First-principles data

crystal	method	remark	log10 of the backward rate constant in s⁻¹ (300 °C, per site at unit coverages)
surface reaction MoF6(ads) + BH2(ads) → MoF5(ads) + BH2F(ads) on Mo(321)	harmonic transition-state theory on optB88-vdW//rev-vdW-DF2	the same calculation in rev-vdW-DF2 missed its lab check on barriers; a lower path, on which other bonds change too, may exist; only an estimate, as no saddle converged; a reactant or product has no intact minimum	-7.6